DFT results

| formula | system | method | remark | result |
|---|---|---|---|---|
| (111) fcc Cu/(0001) C40 VSi₂ heterojunction | listed bottom to top, 3:1 surface-cell match, strain ≤ 1.7%, close-packed rows parallel | PBEsol + Landauer transport | the same calculation in r2SCAN missed its lab check on sharp joins of pure metals; an idealized interface; its magnetic state is unsure | RA product 3.02 fΩ m²; mean electron reflectance for upward incidence from the lower Cu 80.6 %; mean R for electrons entering the interface from the upper VSi₂ 50.4 %; Landauer conductance per unit area 0.2171 ×10¹⁵ S/m² |
| electron-induced cleavage of a free Ta(NH₂)₃ molecule into neutral Ta(NH₂)₂, the NH₂⁺ fragment ion and 2 outgoing electrons | - | B2GP-PLYP-D3(BJ)//ωB97X-D3(BJ) | not checked against measurements | thermochemical threshold Eth(0 K) 15.41 eV |
| α-quartz silica | S_O-V_O, spin-polarized, total moment 1 μB at charge state -1 and 0 μB at charge state -2, not the lowest-energy structure but a metastable one at charge state -1 | HISS | the same atoms are lower as another defect; it has rearranged away from the named sites; one vibration describes it poorly; such values missed their lab check | HR factor, q = -1, starting at the q = -2 geometry 120; effective vibrational energy ħΩ of the charge -1 state along the -1/-2 configuration coordinate 25 meV; HR factor, q = -2, starting at the q = -1 geometry 77; effective vibrational energy ħΩ of the charge -2 state along the -1/-2 configuration coordinate 27 meV |
| Si(100)-(2×1), with one OH and one H on each dimer, and every OH on the same side of the row | C atom (in a molecule with no bond to the surface; bonded to H and 2 O) of intact adsorbed HCOOH, coverage 0.85 per nm² | r²SCAN ΔSCF on r²SCAN+rVV10 geometries | not checked against measurements; at best metastable, as a reacted form is lower | initial-state part of the C 1s shift (relative to C bonded to H and 2 O in gaseous HCOOH) 0.09 eV |
| the reaction (CH3)2NNH2* → N(CH3)2* + NH2* on Ir(111) precovered with 11.6 F per nm² | 1.03 nm² cell | RPBE//rev-vdW-DF2 | - | activation energy from the adsorbed reactant 0.87 eV; ΔΔE_TS (covered − clean, each vs. gas phase) -0.96 eV |
| film of SiO₂ on (001) Si₀.₅Ge₀.₅ fully strained to Si | O atom (bonded to 2 Si at 1.61 Å with an angle of 144°; 5.7 Å into the amorphous SiO2 from the interface) in a stack | r²SCAN ΔSCF on HSE06 geometries | atoms' shifts narrowly missed their lab check; one small model of the interface; the alloy is an ordered stand-in | O 1s BE shift (reference: mean peak position inside the amorphous SiO₂ film) 0.00 eV |
| an O vacancy in amorphous Ga-Zn oxide (Ga:Zn = 1:1) | 162-atom sample no. 7 | HISS + transition-state theory with r²SCAN prefactors | a learned potential made the glass; not checked against measurements | Ea of defect diffusion in charge state +2, 100–400 °C 2.01 eV; log10 D0 (cm²/s), q = +2, 100–400 °C -0.7 |
| gallium–thallium neutral-atom pair in isolation | lowest electronic state found, relative to the separated-atom limit | scalar-relativistic r²SCAN | not checked against measurements; lacks spin-orbit coupling, which matters here | V(r = 1.1 Å) 132.8 eV; V(r = 1.2 Å) 83.73 eV; V(r = 1.3 Å) 53.20 eV; V(r = 1.4 Å) 33.92 eV; V(r = 1.5 Å) 21.56 eV; V(r = 1.6 Å) 13.55 eV |